Computed values

CuAu-ordered InAlAs2 [P-4m2], (112) surface
functional: DFT (r2SCAN)
ionization energy: 5.39 eV

ZrGa3 [Pm-3m], hydrogen interstitial defect
functional: revTPSS
remark: in a cell of 8 atoms
binding energy of one added H atom: -0.98 eV
volume that one added H atom takes up: 3.9 Å³